Calculated properties

Crystal & Symmetry & System & Method & Remark & Result \\
\hline
Ag2HgGeTe4 & I-4 & - & r2SCAN+D4 & - & volume 31.9 Å³ per atom \\
VBe2 & #227 & - & r2SCAN meta-GGA & - & energy of formation -0.24 eV per atom \\
VOF (vanadium(III) oxyfluoride) & #10 & - & r2SCAN+U & - & energy of formation -2.78 eV per atom \\
Au2SnMoS6 & #11 & - & r2SCAN+rVV10 & - & volume 20.8 Å³ per atom \\
LaMo2O6 & #7 & - & r2SCAN+U & - & density 5.91 g/cm³; energy above competing phases 113 meV/atom \\
Zn2FeScO5 & Pm & - & r2SCAN+U & - & volume 11.6 Å³ per atom \\
rock-salt thorium(IV) carbide & - & - & DFT (PBEsol) & - & shear modulus 75 GPa; Young's modulus 191 GPa \\
PtZrIrS5 & #6 & - & r2SCAN+rVV10 & - & energy of formation -0.94 eV per atom \\
KTmAgO2 & P2/m & - & r2SCAN meta-GGA & - & density 7.23 g/cm³; energy above competing phases 48 meV/atom; states at Fermi level 0.05 per eV per atom \\
CuNi2O3 & Ama2 & transition: Néel & HSE06 fit to orders, Monte Carlo & from a model that lacks a coupling along its rows & Néel temperature by the fit to orders in HSE06 264 K \\
EuTiCr3As5 & R-3m & - & r2SCAN meta-GGA & - & density 6.49 g/cm³; energy above competing phases 9 meV/atom; cohesive energy 3.90 eV/atom; states at Fermi level 0.41 per eV per atom \\
AcMgAgSb2 & #156 & - & r2SCAN+rVV10 & - & shear modulus 22 GPa; Young's modulus 59 GPa \\
BaYNiO4 & #11 & - & r2SCAN+U & - & volume 13.2 Å³ per atom \\
Ti4Fe3Rh4Sn4 & #215 & - & r2SCAN meta-GGA & - & energy of formation -0.53 eV per atom \\
AuGa3O6 & #14 & - & r2SCAN meta-GGA & - & energy of formation -1.57 eV per atom \\
Tl2Sn2TaO5 & P2/c & - & r2SCAN meta-GGA & - & energy of formation -1.75 eV per atom \\
Hf2GeO5 & P21/c & no spin & r2SCAN+rVV10 & - & calculated least direct gap 2.52 eV \\
Bi3NiO6 & #2 & - & r2SCAN+U+rVV10 & - & volume 15.2 Å³ per atom \\
AuGeSb & #198 & - & r2SCAN+D4 & - & shear modulus 36 GPa; Young's modulus 95 GPa \\
NbV3Mn6 (103) & #123 & - & r2SCAN meta-GGA & - & surface energy 2.15 J/m² \\
Sr2CoRh2 & P-3m1 & - & r2SCAN meta-GGA & - & energy of formation -0.14 eV per atom \\
SrRh2Se4 & #13 & - & r2SCAN meta-GGA & - & density 6.52 g/cm³; energy above competing phases 33 meV/atom; cohesive energy 4.27 eV/atom; states at Fermi level 0.03 per eV per atom \\
CrMoF7 & #4 & - & r2SCAN+U & - & largest atomic moment 2.38 μB; magnetisation 0.00 T; lead of parallel spins over the best other order -10 meV per magnetic atom \\
LiCo2Ge & #225 & - & r2SCAN meta-GGA & - & largest atomic moment 0.60 μB; magnetisation 0.00 T; size of the spin polarisation at Fermi level 0.00 %; lead of parallel spins over the best other order -6 meV per magnetic atom \\